Calculated properties

DFT-PBEsol gives a neutral Ti vacancy defect in ordered Zr0.2Ti0.8N [No. 87] (30-atom cell) an electronic density of states near the Fermi level (within about 0.4 eV) of 0.332 states/eV per atom.
DFT (LDA) gives a (110)-oriented surface of VMn [No. 221] (15.9 Å film) (remark: doubtful) a calculated band gap Eg of 0.00 eV.
SevenNet-l3i5 (machine-learned potential) gives Bi incorporated on the Ge sublattice (site 1 of 3) in ordered Ge0.3Si0.7 [No. 8] (1 in 9) a substitutional energy of 1.48 eV.
DFT (LDA) predicts that SnSi5C6 [No. 156] has a calculated maximum bandgap in the neighbourhood of the Fermi energy of 0.718 eV and a calculated HOMO-LUMO gap of 0.718 eV.
DFT-PBEsol gives the (11-20) surface of TaNbC2 [P-6m2] (9.1 Å film) a surface formation energy of 2.78 J/m2.
DFT-r2SCAN gives Zn incorporated on the Co sublattice (next to 4 Co, 4 Ni and 4 Pt) in Co3Pt2Ni3 [No. 99] (16.7% Zn) an electronic density of states near the Fermi level (within about 0.4 eV) of 0.903 states/eV per atom, a spin polarisation of the electronic states near the Fermi level of -67.82 %, a total magnetization of the cell of 15.53 μ_B and a maximum site-projected spin moment of 2.057 μ_B.
PET-OMAD-S (machine-learned potential) predicts that a neutral single vacancy in hcp Ru [No. 194] (36-atom cell, from the pure elements) has a formation energy of 2.95 eV.
DFT-r2SCAN gives neutral antisite Te on the Se sublattice (site 1 of 2) in Mo2SSe2Te [No. 156] (24-atom cell, from the pure elements) (remark: doubtful: it includes the strain energy of another functional's geometry) a formation energy of 0.83 eV.
WC gives a (10-10)-oriented surface of GaAl5N6 [No. 157] (9.4 Å film) (remark: doubtful: it includes the strain energy of another functional's geometry) a surface formation energy of 2.60 J/m2.
DFT-PBE gives neutral antisite Ge on the Si sublattice in ordered Ge1.5Si1.5N4 [No. 146] (28-atom cell, from the pure elements) a formation energy of 2.30 eV.
DFT-PBE gives a (111)-oriented surface of fcc Ni (10.0 Å film) (remark: doubtful) a net magnetization of 0.63 Bohr magnetons per atom.
DFT-PBEsol predicts that a neutral interstitial H atom in MgGeO3 ilmenite (40-atom cell, from the pure elements) has a formation energy of 2.47 eV.
DFT-HSE06 gives a (11-20)-oriented surface of ordered ZnS0.5Te0.5 [No. 156] (4.0 Å film) a calculated smallest valence-to-conduction band gap at the same k-point of 3.912 eV.
DFT-r2SCAN predicts that a (001)-oriented surface of B27-TiB (11.3 Å film) has an electronic density of states near the Fermi level (within about 0.2 eV) of 0.601 states/eV per atom.
DFT-PBEsol gives a (110)-oriented film of RuIrSi2 (about 15 Å thick, with Ni for the outermost Ru) an avg. NN distance rNN of 2.446 Å, a height difference Δz between the highest and lowest atoms of 12.73 Å and a nearest-neighbor distance between a substituted site and the rest of the film of 2.287 Å.
rev-vdW-DF2 gives P incorporated on the C sublattice (next to 6 Ta) in Zr3Ta4C7 [No. 12] (4.76% P) an electronic density of states near the Fermi level (within about 0.4 eV) of 0.291 states/eV per atom.
RPBE gives S incorporated on the Cl sublattice in a sheet of YLuCl6 (1 in 24) an EA of 6.22 eV.
PBE+D3(BJ) predicts that a neutral In vacancy defect in InTe [No. 194] (32-atom cell) has an average outward displacement of the defect's nearest neighbors of -0.727 Å and a maximum host-atom displacement Δr_max of 1.343 Å.
vdW-DF-C09 predicts that C incorporated on the P sublattice in Y2PF3 [No. 65] (1 in 4) (remark: doubtful: it includes the strain energy of another functional's geometry) has a substitutional energy of 3.44 eV.
DFT-PBEsol gives a (100)-oriented surface of InGa2N3 [No. 36] (9.9 Å film) an EA of 4.88 eV.
DFT-PBE predicts that Mn substituting for Ti in TiTaO4 [I41md] (1 in 6) has an electronic density of states near the Fermi level (within about 0.4 eV) of 0.349 states/eV per atom, a spin polarisation of the electronic states near the Fermi level of 60.27 %, a total magnetization of the cell of 8.97 μ_B and a maximum site-projected spin moment of 3.934 μ_B.
r²SCAN+D3(BJ) gives ordered HfS0.5Se1.5 [No. 164] a conduction-band effective mass of 0.48 m₀.
DFT-PBEsol predicts that Cu3Sn [P63/mmc] (remark: doubtful: it includes the strain energy of another functional's geometry) has an E_form of -0.02 eV per atom. In experiments on Cu3Sn (phase not stated), the formation enthalpy is -8 kcal/mol.
DFT-PBEsol gives the (110) surface of Sc4InN5 [I4/mmm] (4.5 Å film) an avg. NN distance rNN of 2.138 Å, a z_max − z_min of the slab's atomic positions of 2.396 Å and a shortest interatomic distance of 2.106 Å.